Relaxed structures from a DFT study of interstitial H near the interface of SiO2 on the polar faces of Al0.25Ga0.75N

They can include metastable forms and reference structures, such as a clean host or a free molecule. Learned potentials proposed many of the starting structures, and made any amorphous part.

A periodic cell (Al20Ga59H7N75O73Si33, net moment 1 μB), relaxed in r2SCAN:
267
Lattice="11.4786 0 0 -0.4415 11.4701 0 0.8757 -0.6175 24.9292" pbc="T T T"
N 2.265 8.821 0.43
N 8.461 7.162 0.493
N 4.587 11.035 0.565
N 9.366 4.138 0.661
N 6.21 4.874 0.727
N 3.263 5.698 0.692
N 0.124 6.427 0.673
N 5.392 7.907 0.662
N 1.835 0.392 0.85
N 7.186 1.882 0.847
N 0.997 3.374 0.824
N 10.717 9.54 0.824
N 7.744 10.299 0.82
N 10.337 1.118 0.914
N 4.094 2.678 0.938
Ga 7.996 5.385 1.241
Ga 1.885 7.007 1.24
Ga 10.258 7.69 1.216
Ga 4.06 9.272 1.195
Ga 6.754 0.063 1.327
Ga 3.704 0.826 1.281
Ga 11.117 4.679 1.311
Ga 7.181 8.494 1.294
Al 1.011 10.044 1.263
Al 0.556 1.638 1.441
Ga 8.971 2.374 1.384
Ga 2.747 3.957 1.403
Al 4.985 6.151 1.356
Al 9.447 10.835 1.406
Ga 5.872 3.148 1.479
N 7.989 5.423 3.225
N 1.93 6.984 3.228
N 10.231 7.694 3.191
N 7.113 8.46 3.237
N 4.062 9.198 3.195
N 1.056 9.958 3.178
N 6.727 0.067 3.276
N 3.681 0.831 3.258
N 0.583 1.625 3.303
N 8.925 2.385 3.325
N 2.764 3.975 3.335
N 11.126 4.666 3.258
N 4.963 6.192 3.257
N 9.398 10.772 3.28
N 5.864 3.183 3.391
Ga 0.122 6.455 3.85
Al 5.378 7.961 3.844
Ga 10.733 9.477 3.832
Ga 1.905 0.304 3.851
Ga 10.275 1.103 3.895
Ga 7.16 1.851 3.947
Ga 4.076 2.631 3.921
Ga 0.99 3.418 3.925
Ga 9.349 4.187 3.902
Al 6.273 4.949 3.906
Al 3.219 5.721 3.889
Ga 8.468 7.196 3.866
Al 2.337 8.731 3.852
Ga 7.612 10.251 3.886
Ga 4.526 10.995 3.888
N 1.882 0.31 5.798
N 10.257 1.09 5.827
N 9.393 4.189 5.849
N 6.272 4.94 5.803
N 3.183 5.721 5.794
N 0.137 6.42 5.824
N 8.465 7.213 5.816
N 5.361 7.993 5.754
N 2.351 8.701 5.776
N 10.711 9.481 5.778
N 7.561 10.28 5.839
N 7.133 1.814 5.884
N 4.063 2.622 5.861
N 0.95 3.425 5.856
N 4.542 10.976 5.852
Ga 3.65 0.814 6.447
Ga 0.553 1.603 6.423
Ga 8.923 2.376 6.431
Al 11.132 4.668 6.436
Al 1.878 6.946 6.399
Ga 10.245 7.703 6.416
Al 4.085 9.221 6.42
Ga 0.999 9.989 6.404
Ga 9.366 10.759 6.399
Al 6.704 0.059 6.453
Ga 5.838 3.157 6.484
Ga 2.737 3.925 6.454
Ga 8.028 5.432 6.495
Ga 4.957 6.215 6.487
Ga 7.121 8.476 6.465
N 6.689 0.076 8.346
N 11.128 4.635 8.322
N 1.878 6.915 8.303
N 4.114 9.185 8.328
N 9.354 10.748 8.331
N 3.607 0.849 8.397
N 0.57 1.561 8.358
N 8.914 2.364 8.352
N 5.802 3.192 8.45
N 2.769 3.873 8.4
N 7.981 5.407 8.448
N 10.206 7.715 8.359
N 7.076 8.445 8.429
N 0.987 10.034 8.37
N 5.003 6.207 8.482
Al 1.87 0.333 8.928
Ga 10.24 1.075 8.932
Ga 0.065 6.432 8.92
Ga 2.325 8.713 8.883
Ga 7.153 1.867 8.998
Al 4.061 2.615 8.978
Ga 0.979 3.359 9.015
Ga 9.361 4.138 9.014
Ga 3.222 5.646 9.04
Ga 10.663 9.49 8.974
Ga 7.58 10.252 8.964
Ga 4.488 10.997 9.005
Al 6.271 4.926 9.12
Ga 8.449 7.2 9.082
Al 5.366 7.971 9.124
N 1.812 0.312 10.823
N 10.218 1.092 10.838
N 4.054 2.62 10.838
N 11.572 6.459 10.839
N 2.276 8.665 10.844
N 9.384 4.076 10.935
N 7.604 10.262 10.882
N 7.204 1.868 10.953
N 0.954 3.271 10.965
N 3.151 5.686 11.039
N 8.469 7.204 11.025
N 10.659 9.514 10.965
N 4.451 10.938 10.961
N 6.286 4.918 11.093
N 5.3 8.021 11.094
Al 1.81 6.918 11.213
Ga 0.979 9.995 11.255
Ga 6.686 0.061 11.482
Ga 3.566 0.814 11.539
Al 0.476 1.499 11.488
Al 8.965 2.336 11.547
Ga 5.807 3.079 11.49
Ga 11.162 4.64 11.511
Ga 9.334 10.813 11.493
Ga 2.713 3.825 11.673
Ga 8.139 5.387 11.699
Ga 10.251 7.699 11.707
Ga 7.153 8.509 11.653
Al 3.912 9.249 11.679
Ga 4.935 6.198 11.806
O 11.692 0.93 13.111
H 4.557 1.747 13.094
O 9.3 2.146 13.243
H 2.782 3.748 13.2
O 11.448 5.154 13.232
H 10.493 7.862 13.211
O 3.024 9.325 13.227
O 6.883 -0.065 13.265
O 5.376 2.297 13.281
O 8.771 5.328 13.406
O 7.485 8.922 13.413
O 5.011 6.164 13.642
O 9.056 11.05 13.68
Si 10.302 1.085 13.924
Si 7.473 10.418 13.995
Si 10.172 5.27 14.205
Si 3.215 9.29 14.847
Si 5.461 2.475 14.941
O 6.596 3.615 14.992
Si 4.361 6.368 15.107
O 4.322 10.434 15.085
O 10.289 4.019 15.228
O 10.254 6.571 15.215
O 3.933 2.798 15.306
O 3.127 5.297 15.277
O 3.724 7.834 15.254
O 10.718 1.474 15.441
O 6.981 10.486 15.542
O 1.309 3.244 15.648
O 5.933 1.192 15.764
O 1.915 9.541 15.806
Si 2.807 3.825 15.871
Si 11.216 2.948 15.976
Si 5.509 11.052 15.97
O 8.017 5.576 16.094
Si 7.403 4.083 16.311
O 5.377 6.31 16.399
Si 9.175 6.707 16.397
O 8.773 8.285 16.586
O 10.988 9.747 16.734
O 8.408 2.942 16.84
Si 1.052 9.438 17.181
O 3.064 3.882 17.443
Si 9.551 9.438 17.437
O 6.265 4.157 17.477
O 5.154 10.65 17.48
O 10.882 3.027 17.574
O 8.636 10.753 17.738
Si 5.833 5.678 17.837
O 9.725 6.273 17.861
O 1.131 7.989 17.961
Si 9.36 2.943 18.165
O 1.567 10.577 18.244
O 7.145 6.272 18.635
Si 3.259 4.682 18.81
O 4.565 5.652 18.825
O 9.957 8.929 18.927
Si 5.539 -0.358 19.025
O 9.177 1.591 19.008
O 1.977 5.634 19.019
Si 8.679 5.799 19.014
Si 8.609 0.086 19.096
O 8.896 4.188 19.111
O 4.585 0.953 19.168
Si 1.5 7.145 19.319
O 7.035 0.124 19.353
Si 1.793 -0.315 19.755
O 2.159 1.251 19.924
O 3.485 3.491 19.86
O 4.608 9.799 19.866
O 2.727 7.926 20.017
Si 3.643 1.908 20.102
O 11.306 10.894 20.19
Si 10.082 9.852 20.26
O 9.089 6.503 20.399
O 11.74 6.915 20.362
O 8.774 10.777 20.386
Si 3.388 9.201 20.756
O 2.284 10.383 20.828
Si 10.36 7.151 21.159
O 10.233 8.744 21.405
O 4.33 1.914 21.557
O 5.78 -0.255 22.086
O 3.682 8.719 22.289
Si 5.237 1.148 22.621
O 10.22 6.478 22.667
O 6.174 8.612 23.129
O 5.341 4.17 23.208
O 1.579 7.286 23.195
O 8.771 4.097 23.346
O 11.488 4.217 23.267
O 2.739 4.688 23.311
O 6.433 1.92 23.402
O 10.158 1.891 23.361
O 7.415 6.239 23.379
O 8.178 -0.577 23.55
O 1.525 0.868 23.473
O 4.679 6.59 23.507
O 8.739 8.316 23.532
Si 2.686 8.377 23.543
Ga 5.995 10.342 23.513
Ga 1.168 5.553 23.647
O 10.315 10.343 23.623
O 4.11 0.61 23.74
Ga 7.01 3.711 23.713
Si 8.969 6.735 23.683
O 1.944 9.841 23.659
Si 10.189 3.438 23.772
Si 4.189 5.059 23.816
Si 6.151 7.212 23.811
Ga 11.258 0.586 23.864
Si 2.681 -0.078 24.018
Si 8.839 9.842 23.98
H 1.9 2.743 24.728
H 11.54 9.015 24.732
H 8.019 1.239 24.751
H 5.071 2.113 24.856

A periodic cell (Al20Ga59H7N75O73Si33, net moment 1 μB), relaxed in r2SCAN:
267
Lattice="11.4786 0 0 -0.4415 11.4701 0 0.8757 -0.6175 24.9292" pbc="T T T"
N 2.273 8.839 0.424
N 8.469 7.183 0.487
N 4.594 11.056 0.56
N 9.374 4.157 0.657
N 6.218 4.893 0.722
N 3.272 5.715 0.689
N 0.132 6.443 0.669
N 5.402 7.927 0.658
N 1.845 0.411 0.845
N 7.194 1.901 0.844
N 1.007 3.393 0.822
N 10.727 9.56 0.815
N 7.752 10.318 0.811
N 10.346 1.137 0.908
N 4.103 2.698 0.936
Ga 8.005 5.406 1.234
Ga 1.893 7.025 1.235
Ga 10.268 7.709 1.209
Ga 4.068 9.292 1.188
Ga 6.762 0.082 1.323
Ga 3.713 0.846 1.279
Ga 11.126 4.697 1.309
Ga 7.19 8.514 1.289
Al 1.021 10.063 1.258
Al 0.565 1.657 1.437
Ga 8.98 2.393 1.378
Ga 2.756 3.976 1.403
Al 4.993 6.171 1.351
Al 9.455 10.854 1.398
Ga 5.881 3.168 1.478
N 7.997 5.443 3.218
N 1.94 7.005 3.222
N 10.241 7.714 3.183
N 7.122 8.48 3.232
N 4.072 9.221 3.19
N 1.066 9.98 3.172
N 6.735 0.087 3.274
N 3.691 0.852 3.257
N 0.594 1.646 3.299
N 8.933 2.406 3.321
N 2.774 3.995 3.337
N 11.136 4.686 3.255
N 4.972 6.212 3.252
N 9.406 10.793 3.271
N 5.871 3.204 3.39
Ga 1.915 0.325 3.849
Ga 0.132 6.477 3.846
Al 5.386 7.981 3.838
Al 2.346 8.751 3.845
Ga 10.742 9.496 3.823
Ga 10.285 1.123 3.888
Ga 7.17 1.873 3.942
Ga 4.083 2.65 3.924
Ga 0.998 3.439 3.924
Ga 9.358 4.209 3.897
Al 6.282 4.971 3.901
Al 3.227 5.743 3.887
Ga 8.479 7.216 3.86
Ga 7.623 10.271 3.879
Ga 4.533 11.016 3.889
N 5.368 8.013 5.748
N 1.894 0.334 5.796
N 10.269 1.113 5.819
N 9.403 4.214 5.844
N 6.281 4.963 5.798
N 3.191 5.745 5.793
N 0.149 6.444 5.817
N 8.477 7.232 5.809
N 2.361 8.723 5.764
N 10.723 9.501 5.765
N 7.573 10.302 5.833
N 7.143 1.837 5.881
N 4.07 2.642 5.87
N 0.96 3.448 5.857
N 4.547 10.999 5.861
Al 6.718 0.079 6.443
Ga 0.564 1.624 6.423
Ga 8.938 2.4 6.42
Al 11.142 4.696 6.432
Al 1.887 6.976 6.401
Ga 10.257 7.728 6.415
Al 4.088 9.237 6.416
Ga 1.01 10.009 6.4
Ga 9.384 10.779 6.39
Ga 3.651 0.837 6.46
Ga 5.847 3.182 6.476
Ga 2.744 3.953 6.455
Ga 8.037 5.455 6.493
Ga 4.965 6.235 6.485
Ga 7.132 8.494 6.451
N 6.707 0.096 8.341
N 8.926 2.393 8.34
N 11.138 4.663 8.318
N 1.887 6.952 8.3
N 4.119 9.199 8.325
N 0.999 10.06 8.343
N 9.378 10.772 8.318
N 3.611 0.872 8.44
N 0.58 1.583 8.36
N 5.809 3.218 8.446
N 2.779 3.905 8.405
N 7.984 5.428 8.449
N 10.218 7.74 8.352
N 7.087 8.462 8.412
N 5.012 6.222 8.48
Ga 10.248 1.1 8.921
Ga 0.079 6.464 8.921
Ga 2.312 8.758 8.934
Ga 7.613 10.259 8.927
Al 1.845 0.327 8.957
Ga 7.166 1.901 8.974
Al 4.075 2.665 8.97
Ga 0.984 3.387 9.009
Ga 9.373 4.167 9.007
Ga 3.221 5.69 9.042
Ga 10.706 9.514 8.996
Ga 4.511 10.99 8.957
Al 6.278 4.946 9.131
Ga 8.465 7.224 9.075
Al 5.378 7.983 9.11
N 10.231 1.122 10.83
N 11.586 6.494 10.841
N 1.828 0.352 10.858
N 7.218 1.885 10.922
N 4.07 2.647 10.867
N 9.39 4.104 10.928
N 2.295 8.707 10.853
N 10.67 9.537 10.932
N 7.626 10.269 10.851
N 0.957 3.316 10.954
N 3.154 5.714 11.043
N 8.468 7.221 11.02
N 4.472 10.957 10.97
N 6.28 4.915 11.116
N 5.329 8.031 11.069
Ga 3.607 0.845 11.194
Al 1.823 6.978 11.223
Ga 6.735 0.059 11.365
Ga 9.37 10.822 11.433
Al 0.49 1.546 11.483
Al 8.977 2.364 11.532
Ga 11.165 4.686 11.503
Ga 5.83 3.068 11.552
Ga 7.163 8.524 11.639
Ga 2.694 3.88 11.677
Ga 8.141 5.41 11.697
Ga 10.263 7.752 11.687
Al 3.926 9.222 11.661
Ga 0.967 10.011 11.702
Ga 4.936 6.221 11.817
O 11.678 1.065 13.123
O 6.907 0.071 13.199
O 9.242 2.179 13.241
H 2.775 3.77 13.195
O 11.431 5.171 13.232
H 10.418 7.868 13.205
H 6.222 1.235 13.32
O 5.565 2.088 13.285
O 3.216 9.194 13.263
O 8.747 5.342 13.409
O 7.394 9.04 13.393
O 4.993 6.217 13.659
O 9.043 11.11 13.703
Si 10.283 1.152 13.924
Si 7.47 10.519 13.991
Si 10.153 5.294 14.2
Si 5.405 2.505 14.894
Si 3.272 9.28 14.877
O 6.513 3.67 15.024
O 3.872 2.886 15.12
Si 4.382 6.402 15.145
O 4.27 10.533 15.095
O 10.268 4.046 15.227
O 10.232 6.59 15.213
O 3.092 5.385 15.285
O 10.7 1.515 15.448
O 3.857 7.896 15.414
O 6.935 10.617 15.514
O 1.291 3.311 15.665
O 5.846 1.266 15.811
Si 2.796 3.888 15.829
O 1.917 9.503 15.772
Si 5.898 -0.346 15.997
Si 11.201 2.987 15.98
O 8.007 5.568 16.109
Si 7.374 4.08 16.328
O 5.4 6.241 16.422
Si 9.158 6.705 16.401
O 8.747 8.284 16.582
O 10.985 9.727 16.719
O 8.396 2.932 16.818
Si 1.055 9.421 17.15
O 3.167 3.872 17.383
Si 9.548 9.428 17.426
O 6.296 4.136 17.549
O 5.148 10.653 17.49
O 10.867 3.052 17.578
O 8.637 10.746 17.727
Si 5.844 5.657 17.879
O 9.721 6.279 17.862
O 1.131 7.982 17.949
Si 9.341 2.942 18.152
O 1.577 10.571 18.201
O 7.148 6.282 18.664
Si 3.268 4.664 18.772
O 1.973 5.61 18.939
O 4.568 5.638 18.857
O 9.947 8.911 18.914
Si 5.543 -0.372 19.043
O 9.168 1.585 18.993
Si 8.683 5.798 19.02
Si 8.614 0.076 19.089
O 8.882 4.184 19.102
O 4.591 0.939 19.182
Si 1.511 7.118 19.289
O 7.042 0.106 19.358
Si 1.796 -0.34 19.719
O 3.446 3.469 19.824
O 2.163 1.221 19.92
O 4.616 9.777 19.868
O 2.751 7.876 19.993
Si 3.636 1.896 20.098
O 11.304 10.886 20.14
Si 10.089 9.839 20.24
O 9.112 6.488 20.406
O 11.763 6.886 20.35
O 8.783 10.766 20.377
Si 3.386 9.164 20.735
O 2.267 10.33 20.788
Si 10.388 7.141 21.153
O 10.269 8.738 21.388
O 4.328 1.936 21.551
O 5.777 -0.235 22.079
O 3.681 8.705 22.273
Si 5.241 1.171 22.614
O 10.239 6.49 22.67
O 6.177 8.633 23.128
O 5.347 4.183 23.205
O 1.573 7.307 23.198
O 8.779 4.115 23.342
O 11.499 4.228 23.263
O 2.747 4.711 23.305
O 6.443 1.938 23.391
O 10.162 1.907 23.359
O 7.426 6.261 23.373
O 8.184 -0.558 23.54
O 1.534 0.886 23.468
O 4.693 6.604 23.505
O 8.751 8.337 23.515
Si 2.689 8.391 23.537
Ga 6.001 10.365 23.506
Ga 1.172 5.569 23.644
O 1.966 9.863 23.646
O 10.322 10.363 23.611
O 4.118 0.639 23.739
Ga 7.018 3.727 23.708
Si 8.981 6.756 23.676
Si 10.197 3.454 23.768
Si 4.198 5.076 23.813
Si 6.161 7.231 23.807
Ga 11.267 0.605 23.858
Si 2.692 -0.057 24.014
Si 8.847 9.862 23.97
H 8.026 1.258 24.748
H 1.912 2.764 24.725
H 11.551 9.033 24.723
H 5.077 2.133 24.854

A periodic cell (Al20Ga59H7N75O73Si33, charge +1), relaxed in HSE06:
267
Lattice="11.4786 0 0 -0.4415 11.4701 0 0.8757 -0.6175 24.9292" pbc="T T T"
N 8.49 7.171 0.498
N 2.298 8.828 0.453
N 4.62 11.053 0.596
N 9.399 4.149 0.694
N 3.292 5.707 0.726
N 0.159 6.436 0.715
N 5.419 7.923 0.695
N 6.237 4.883 0.753
N 1.878 0.404 0.877
N 10.367 1.127 0.941
N 7.22 1.895 0.879
N 1.03 3.384 0.859
N 10.753 9.553 0.852
N 7.779 10.311 0.856
N 4.13 2.685 0.962
Ga 10.291 7.703 1.235
Ga 4.09 9.29 1.217
Ga 3.742 0.838 1.314
Ga 11.151 4.689 1.343
Ga 8.025 5.398 1.253
Ga 1.919 7.023 1.268
Ga 7.215 8.503 1.31
Al 1.05 10.054 1.281
Ga 6.789 0.075 1.353
Ga 9.007 2.386 1.41
Ga 2.784 3.964 1.428
Al 5.016 6.163 1.378
Al 9.483 10.847 1.436
Al 0.589 1.646 1.462
Ga 5.905 3.161 1.505
N 8.031 5.442 3.245
N 10.27 7.711 3.216
N 4.102 9.219 3.222
N 1.098 9.974 3.203
N 6.77 0.081 3.306
N 3.723 0.847 3.29
N 0.623 1.637 3.327
N 11.165 4.683 3.291
N 5.002 6.21 3.281
N 1.968 7.004 3.258
N 7.155 8.475 3.26
N 9.44 10.786 3.311
N 8.969 2.399 3.355
N 5.905 3.198 3.419
N 2.803 3.99 3.365
Ga 1.946 0.319 3.868
Ga 10.319 1.116 3.919
Ga 4.117 2.647 3.94
Ga 1.026 3.43 3.941
Ga 9.386 4.203 3.921
Al 6.316 4.968 3.916
Al 3.257 5.742 3.903
Ga 0.161 6.474 3.869
Ga 8.508 7.213 3.888
Al 5.419 7.98 3.857
Al 2.38 8.75 3.876
Ga 10.777 9.492 3.851
Ga 7.656 10.266 3.906
Ga 4.569 11.011 3.911
Ga 7.205 1.865 3.963
N 1.932 0.331 5.82
N 6.32 4.965 5.818
N 3.228 5.747 5.811
N 8.516 7.237 5.847
N 5.411 8.017 5.773
N 2.399 8.729 5.808
N 10.767 9.504 5.804
N 10.311 1.105 5.86
N 7.186 1.832 5.903
N 4.108 2.64 5.885
N 0.99 3.437 5.877
N 9.435 4.208 5.874
N 0.181 6.443 5.852
N 7.617 10.3 5.869
N 4.592 11 5.882
Ga 8.976 2.39 6.444
Ga 2.776 3.95 6.441
Al 11.177 4.688 6.443
Al 1.924 6.973 6.411
Ga 10.297 7.735 6.44
Al 4.138 9.245 6.432
Ga 1.049 10.021 6.431
Ga 9.424 10.773 6.43
Al 6.76 0.078 6.468
Ga 3.693 0.832 6.464
Ga 0.608 1.614 6.45
Ga 5.89 3.177 6.473
Ga 8.073 5.455 6.504
Ga 5.005 6.241 6.484
Ga 7.168 8.5 6.479
N 11.175 4.656 8.337
N 1.927 6.95 8.325
N 6.755 0.098 8.368
N 3.663 0.872 8.431
N 0.637 1.569 8.4
N 8.971 2.379 8.372
N 5.857 3.215 8.436
N 2.807 3.908 8.384
N 10.268 7.761 8.395
N 4.175 9.218 8.35
N 1.055 10.078 8.402
N 9.43 10.76 8.373
N 8.028 5.434 8.473
N 5.054 6.238 8.486
N 7.127 8.473 8.453
Al 4.111 2.665 8.925
Ga 0.112 6.457 8.91
Ga 2.379 8.757 8.888
Al 1.936 0.353 9.003
Ga 10.301 1.092 8.952
Ga 7.201 1.898 9.004
Ga 1.032 3.376 9.009
Ga 9.408 4.153 8.997
Ga 3.277 5.67 9.013
Ga 10.766 9.528 9.045
Ga 7.65 10.275 8.981
Ga 4.56 11.023 8.994
Al 6.303 4.939 9.106
Ga 8.506 7.239 9.074
Al 5.416 7.998 9.134
N 4.08 2.703 10.775
N 0.154 6.481 10.841
N 2.355 8.684 10.829
N 10.289 1.11 10.862
N 9.421 4.107 10.942
N 7.685 10.283 10.902
N 1.957 0.364 10.959
N 7.254 1.903 10.955
N 0.987 3.299 10.963
N 3.205 5.708 11.011
N 8.528 7.231 11.036
N 4.523 11.005 10.992
N 6.301 4.919 11.085
Al 1.881 6.947 11.123
N 5.339 8.068 11.136
N 10.81 9.565 11.054
Ga 3.757 0.954 11.381
Ga 6.78 0.105 11.502
Al 0.536 1.53 11.53
Al 9.013 2.347 11.537
Ga 11.208 4.668 11.46
Ga 8.134 5.405 11.529
Ga 1.157 10.029 11.517
Ga 9.421 10.824 11.517
Ga 5.818 3.059 11.572
Ga 2.746 3.875 11.641
Ga 10.336 7.737 11.706
Ga 7.206 8.546 11.667
Al 3.933 9.321 11.654
Ga 4.963 6.215 11.793
O 5.17 2.067 13.061
O 2.725 9.678 13.107
O 11.713 0.962 13.153
O 9.324 2.166 13.237
H 2.778 3.764 13.166
O 11.325 5.157 13.208
H 10.514 7.819 13.231
O 6.923 -0.108 13.267
O 8.656 5.269 13.426
O 7.56 8.903 13.436
O 5.05 6.058 13.632
O 9.077 11.06 13.702
Si 10.302 1.093 13.933
Si 7.505 10.4 14.018
H 7.959 5.479 14.079
Si 10.167 5.24 14.261
Si 5.265 2.3 14.663
O 3.365 7.708 14.699
Si 3.035 9.278 14.7
O 6.43 3.455 14.853
Si 4.197 6.346 14.977
O 4.375 10.113 14.954
O 3.785 2.718 15.169
O 3.038 5.223 15.206
O 10.079 6.566 15.185
O 10.214 4.006 15.257
O 10.649 1.465 15.469
O 6.942 10.463 15.542
O 5.696 1.047 15.573
O 1.2 3.232 15.693
Si 2.738 3.753 15.823
O 1.873 9.522 15.801
O 7.792 5.559 15.855
Si 5.411 10.942 15.871
Si 11.125 2.923 16.032
Si 7.154 4.036 16.175
Si 8.961 6.668 16.345
O 5.107 6.508 16.351
O 8.643 8.247 16.57
O 10.916 9.644 16.66
O 8.212 3.005 16.798
Si 0.973 9.387 17.161
O 5.997 4.244 17.27
O 3.026 3.834 17.385
Si 9.481 9.394 17.388
O 4.966 10.597 17.373
O 10.687 3.03 17.595
Si 5.618 5.753 17.725
O 8.607 10.731 17.666
O 9.491 6.123 17.758
O 1.077 7.933 17.917
Si 9.144 2.945 18.137
O 1.443 10.537 18.219
O 6.972 6.271 18.508
Si 3.149 4.622 18.767
O 4.412 5.649 18.774
Si 5.407 -0.439 18.93
O 8.953 1.568 18.923
O 9.891 8.901 18.874
Si 8.496 0.03 19.01
O 1.844 5.548 18.971
Si 8.47 5.757 18.972
O 4.507 0.9 19.116
O 8.648 4.148 19.118
O 6.925 -0.031 19.225
Si 1.401 7.072 19.282
Si 1.702 -0.373 19.746
O 3.399 3.429 19.807
O 4.475 9.739 19.797
O 2.116 1.175 19.947
O 2.634 7.82 19.999
Si 3.596 1.852 20.079
Si 9.984 9.833 20.209
O 11.207 10.872 20.167
O 8.944 6.503 20.305
O 11.605 6.883 20.285
O 8.679 10.759 20.306
Si 3.29 9.111 20.717
O 2.159 10.263 20.791
Si 10.226 7.125 21.086
O 10.099 8.716 21.346
O 4.341 1.888 21.504
O 5.79 -0.252 22.103
O 3.643 8.659 22.24
Si 5.244 1.159 22.605
O 10.115 6.458 22.585
O 5.365 4.205 23.228
O 6.15 8.631 23.174
O 11.482 4.275 23.297
O 1.571 7.301 23.252
O 6.431 1.943 23.383
O 10.206 1.915 23.391
O 8.784 4.103 23.395
O 2.765 4.695 23.351
O 7.403 6.254 23.405
O 1.548 0.866 23.519
Ga 6.022 10.369 23.534
O 8.206 -0.57 23.591
O 4.678 6.612 23.555
O 8.737 8.325 23.574
Si 2.709 8.371 23.556
O 10.337 10.343 23.649
O 4.126 0.652 23.743
Ga 7.022 3.715 23.731
Ga 1.203 5.561 23.689
Si 8.958 6.74 23.689
O 2.019 9.855 23.684
Si 10.212 3.458 23.805
Si 6.153 7.23 23.848
Ga 11.28 0.588 23.889
Si 4.212 5.075 23.852
Si 2.72 -0.064 24.047
Si 8.865 9.848 24.017
H 8.059 1.249 24.784
H 1.933 2.747 24.765
H 11.573 9.036 24.762
H 5.103 2.105 24.879
